Task: estimate the PBEsol on HSE06 geometries result for a sulfur-on-nitrogen substitution paired with a lithium-on-aluminum substitution (S_N–Li_Al) in w-AlN (charge +2, spin 3/2, about C3v symmetry, nucleus: Al with 4 N at 1.85 to 1.94 Å and 1 Li at 2.58 Å, 1.94 Å from the atom with the most spin, mean of 3 alike) (remark: the ground state is unsure).
Answer: aluminum-27 nuclear quadrupole coupling eQV_zz/h 7.34 MHz and spin-up minus spin-down electron count in the atom's Voronoi cell 0.006 electrons

Q: What does DD-PBE0 on HSE06 geometries give for a hydrogen interstitial defect paired with a zirconium-on-aluminum substitution (H_i–Zr_Al) in alpha-Al2O3 in No. 167 (charge -2, spin 1, about C3 symmetry, nucleus: Al with 6 O at 1.83 to 2.02 Å, 3.44 Å from the atom with the most spin, mean of 3 alike)?
A: The aluminum-27 nuclear quadrupole coupling eQV_zz/h is -7.82 MHz and the spin-up minus spin-down electron count in the atom's Voronoi cell is 0.004 electrons.